free-standing Al2O3(001) (θ parent phase, C2/m, thickness of 4 cation layers), indexed on a 11.8 × 2.9 × 5.6 Å cell, bare; r²SCAN+rVV10 (remark: not checked against measurements; it may have no barrier to the lower form; only metastable); tensile (+) or compressive (−) surface stress along the cell's 2.90 Å axis: 2.02 N/m; surface stress ⊥ 2.90 Å cell edge (+ tensile, − compressive): 3.73 N/m; absolute in-plane shear surface stress parallel to the 2.90 Å cell edge: 1.24 N/m